| Formula | Space group | Method | Remark | Energy of mixing from BaTl2Mo2O8 and BaTl2W2O8 in the R-3m structure [meV/atom] |
|---|---|---|---|---|
| BaTl<sub>2</sub>MoWO<sub>8</sub> | No. 160 | r2SCAN | doubtful: the cell and its end members may not have kept one structure | 0.129 |